Compound & Symmetry & Case & Theory & Remark & Result \\
\hline
hafnon (hafnium(IV) silicate) & - & Sn$_{\mathrm{Si}}$ defect, with the pure elements as reservoirs & rev-vdW-DF2 with HSE06 band edges & not converged with the cell's size; not checked against measurements & defect formation energy with E$_F$ halfway between the VBM and CBM 6.31 eV; energetically most favorable charge state, Fermi level halfway between VBM and CBM 0.00 e \\
amorphous Al2O3 with 7.2 OH per nm² & - & reaction O-H* + Zr(NMe2)4 → O-Zr(NMe2)3* + HNMe2 (Zr(NMe2)4 = tetrakis(dimethylamido)zirconium), 1.11 nm² cell, gas at 10 Pa & transition-state theory on r2SCAN+rVV10 & this method missed its lab check on sticking probabilities; crowded by its periodic images; one patch of a glass that a learned potential made; the slab has a lower form & base-10 logarithm of the reverse rate coefficient in s⁻¹ at 250 °C 5.1; log10 of the reaction probability at 250 °C 0.0 \\
amorphous SiC:H with a hydrogen content of 42 at.% (simulation cell Si$_{40}$C$_{44}$H$_{60}$) & - & reaction Si-CH3 + H2 → Si-H + CH4 of one molecule with one Si-CH3 bond, lowest found in a search over such bonds & PBE0-D3(BJ) on r2SCAN+rVV10 geometries & barely checked against measurements; the glass is a bond-switching model; probably about 0.2 eV too low, to judge by coupled cluster on molecules & barrier height ΔE‡ relative to the infinitely separated molecule and glass 2.60 eV \\
elementary step AlH(CH$_3$)$_2$* + * → AlH(CH$_3$)* + CH$_3$* on Al-terminated RuAl(100) & - & - & rev-vdW-DF2 & this method puts whole depositions too far uphill & Δ$_r$E for separately adsorbed species 0.50 eV \\
NbCoSi & Pnma & r2SCAN structure, axes b < a < c & LAK & - & ρλ along the a axis at constant λ 66.2 ×10⁻¹⁶ Ω m²; ρ₀λ product along b (constant mean free path approximation) 33.9 ×10⁻¹⁶ Ω m²; ρλ along the c axis at constant λ 42.7 ×10⁻¹⁶ Ω m²; ρ×λ figure of merit (constant mean free path, from the isotropic average of the conductivity tensor) 44.1 ×10⁻¹⁶ Ω m² \\
gas-phase reaction AlH3 + HF → AlH2F + H2 & - & - & r2SCAN-D4//PBE0-D3(BJ) & not checked against measurements; the reactants first form a complex; the barrier from the reactants' complex may be much higher & enthalpy of activation, ΔH‡, at T = 298 K for a single step, with separated reactants as the zero of enthalpy -51.7 kJ mol⁻¹ \\
amorphous Ga-Zn mixed oxide with a molar Ga-to-Zn ratio of 1:1 & - & O atom (neighbours Ga at 1.82 Å (which has 4 O), Zn at 1.92 Å (4 O), Zn at 1.97 Å (4 O); 2.42 Å from the defect) at interstitial H (charge 0; as H on metal; nearest metals Zn at 1.8 Å, Zn at 1.9 Å, Zn at 2.2 Å, Zn at 2.6 Å and Zn at 2.8 Å) & r²SCAN & a learned potential made the glass; the structure isn't a minimum in HSE06; this form is never the stable one in HSE06 & Fermi contact coupling A$_{iso}$ of ¹⁷O -39.9 MHz; ¹⁷O hyperfine tensor eigenvalue closest to zero -21.4 MHz; principal ¹⁷O hyperfine coupling constant of intermediate magnitude -21.8 MHz; principal ¹⁷O hyperfine coupling constant of largest magnitude -76.7 MHz \\
TiSi$_2$ (titanium disilicide) & Cmcm, orthorhombic & randomly distributed Ti_Si substitutional defects, 12.1 per 100 lattice sites, or 18% of the Si sites, atoms at rest, averaged over directions & LDA + Kubo-Greenwood on PBEsol geometries & not checked against measurements; a cell changed shape, which a film might not allow & ρ$_0$ 192 μΩ cm; residual resistivity per unit defect concentration 16 μΩ cm per % of sites \\
SiMe4 adsorbed on bare Ni(111) & - & coverage 1.20 per nm², intact & vdW-DF2 & the same calculation in r2SCAN+rVV10 missed its lab check & E$_{slab}$+ads − E$_{slab}$ − E$_{ads}$,free -0.38 eV \\
gaseous Ru(C2H5)I(CO)4 & - & - & ωB97X-D3(BJ) & - & dipole moment 3.76 D \\
Rh (metallic rhodium) & Fm$\bar{3}$m, cubic & diffusion of interstitial Cl, under 1 bar of Cl2, as if the solution stayed dilute and no compound formed & r2SCAN+rVV10 + harmonic transition-state theory on rescaled r2SCAN geometries and vibrations & not checked against measurements; the small cell strains the interstitial, raising its energy; the small cell strains the saddle, raising its energy & base-10 logarithm of the permeability in atoms per meter per second at 100 °C -72.3; base-10 logarithm of the permeability in atoms per meter per second at 400 °C -32.3; base-10 logarithm of the permeability in atoms per meter per second at 800 °C -13.7 \\
first intermediate in silicon nitride wet etching, modeled as aqueous Si-N hydrolysis of the SiF$_3$-NHSiH$_3$ cluster with assistance from NH$_3$ & - & 3 further explicit waters, etchant at 1 mol/L, associative path; at this point: adduct & B3LYP-D4/C-PCM & - & Si–N distance to the leaving group 1.707 Å; Si–O distance to the incoming group 1.872 Å; new bond–leaving group bond angle 92 degrees \\
ordered Hf$_{0.5}$Zr$_{0.5}$O$_2$ & Pc, monoclinic & nearest-neighbor Y$_{\mathrm{Zr}}$–H$_{\mathrm{i}}$ pair, polar orthorhombic phase, Hf and Zr in alternate (001) planes, charge -2, C1 symmetry, local vibrational mode: the 2nd highest of 3 & r²SCAN & - & Δω$_{harm}$ (H→D at the defect) -338.1 1/cm; harmonic H/D frequency ratio with the defect's H replaced by D 1.376 \\
w-Al$_{0.75}$Sc$_{0.25}$N with Ca at 18.8% of the metal sites and charge-balancing vacancies at 6.25% of the N sites & - & stress-free, one quasi-random Al27Sc12Ca9N45 cell & r²SCAN & - & stiffened longitudinal acoustic velocity along c 7.66 km s⁻¹ \\
amorphous multicomponent oxide with In, Ga and Zn cations in a mole ratio of 3:1:2 & - & 13 O atoms (those within 4 Å of the defect) at interstitial H (charge -1; as H on metal; nearest metals In at 1.8 Å, In at 2.1 Å, Zn at 2.6 Å, Ga at 3.1 Å and In at 3.2 Å) & r²SCAN & not checked against measurements; a learned potential made the glass; usually not the lowest form at this charge; without the cell's charged background, about 0.2 eV higher per unit of positive charge & average initial-state O 1s core-level binding energy shift relative to the same atoms in the defect-free structure -0.01 eV \\
decomposition of adsorbed CH$_3$C(C)NC(CH$_3$)NC(CH$_2$)CH$_2$ to adsorbed CH$_3$C(N)NC(CH$_2$)CH$_2$ and adsorbed CH$_3$CC on the Cu(111) surface & - & - & rev-vdW-DF2 & this method missed its lab check & forward barrier E$_a$,fwd, referenced to the adsorbed reactant 1.01 eV \\
amorphous form of InGaZnO$_4$ & - & O atom (bonded to 1 In, 1 Ga and 2 Zn; 3.26 Å from the defect) at an O vacancy holding one H (charge +1; as H on metal; the missing O was bonded to 2 In, 1 Ga and 1 Zn; nearest metals Ga at 2.0 Å, In at 2.3 Å, Zn at 2.3 Å, In at 2.4 Å and Zn at 3.3 Å) & r²SCAN & such values missed their lab check; a learned potential made the glass & ¹⁷O NMR quadrupolar coupling parameter C_Q -2.40 MHz; EFG tensor asymmetry 0.47 \\
amorphous Ta$_2$O$_5$ surface bearing 4.7 OH groups per nm² & - & 3-hexyne adsorbed, 1.27 nm² cell & transition-state theory on HSE06-D3(BJ)//r2SCAN+rVV10 & not checked against measurements; one patch of a glass that a learned potential made; the slab has a lower form & k$_B$ T² d ln k$_{des}$/dT for molecular desorption at 250 °C 1.01 eV; log10 of the rate constant for non-dissociative desorption in s⁻¹ at 150 °C 5.0; log10 of the rate constant for non-dissociative desorption in s⁻¹ at 250 °C 7.3; log10 of the rate constant for non-dissociative desorption in s⁻¹ at 350 °C 8.9; log10 of the rate constant for non-dissociative desorption in s⁻¹ at 450 °C 10.0 \\
N(CH$_3$)$_2$ transfer from adsorbed Al(N(CH$_3$)$_2$)F to the Al/Ir-terminated IrAl(110) surface leaving adsorbed AlF & - & - & harmonic transition-state theory on optB88-vdW//rev-vdW-DF2 & the same calculation in rev-vdW-DF2 missed its lab check on barriers & log10 k$_{fwd}$ (s⁻¹) at 200 °C 3.7; log10 k$_{fwd}$ (s⁻¹) at 300 °C 5.2; log10 k$_{fwd}$ (s⁻¹) at 400 °C 6.3; base-10 logarithm of the per-site reverse rate constant in s⁻¹ at 300 °C and unit coverages 10.2 \\
reaction Al(N(CH3)2)(C2H5)2* → Al(N(CH3)2)(C2H5)* + C2H5* on Al-terminated Al3Ti(110) & - & - & optB88-vdW//rev-vdW-DF2 & the same calculation in rev-vdW-DF2 missed its lab check; the saddle is mainly another motion than the bond's breaking & forward barrier E$_a$,fwd, referenced to the adsorbed reactant 0.21 eV; apparent activation barrier, referenced to the gas-phase reactant -1.69 eV \\
an isolated pair of neutral Ne and Si atoms & - & lowest electronic state found, spin-unrestricted & scalar-relativistic r2SCAN & - & spin-squared expectation value ⟨S²⟩ at 0.8 Å 2.01; spin-squared expectation value ⟨S²⟩ at 0.9 Å 2.01; spin-squared expectation value ⟨S²⟩ at 1 Å 2.02; spin-squared expectation value ⟨S²⟩ at 1.1 Å 2.02; spin-squared expectation value ⟨S²⟩ at 1.2 Å 2.02; spin-squared expectation value ⟨S²⟩ at 1.3 Å 2.02 \\
gas-phase reaction GaH3(NMe3) → GaH3 + NMe3 & - & - & PBE0-D3(BJ) & - & reactant Ga-N distance to the leaving group 2.137 Å; total Mayer-Wiberg bond order to the leaving ligand 0.43; relaxed force constant of the dissociating bond 95 N/m; Bader fragment charge of the leaving ligand before dissociation 0.11 e; electronic dissociation energy to frozen fragments 132 kJ mol⁻¹ \\
free pair of neutral fluorine and barium atoms & - & lowest electronic state found, relative to the separate atoms & scalar-relativistic MP2 & not checked against measurements & pair interaction energy at an interatomic distance of 1.1 Å 43.15 eV; pair interaction energy at an interatomic distance of 1.2 Å 24.80 eV; pair interaction energy at an interatomic distance of 1.3 Å 13.61 eV; pair interaction energy at an interatomic distance of 1.4 Å 6.545 eV; pair interaction energy at an interatomic distance of 1.5 Å 1.927 eV; pair interaction energy at an interatomic distance of 1.6 Å -1.166 eV \\
boron and yttrium co-doped zinc blende AlN, 16.7 at.% B and 16.7 at.% Y on the cation sublattice & - & stress-free, one quasi-random Al32B8Y8N48 cell & GGA-PBEsol & not checked against measurements & lattice parameter a 4.415 Å \\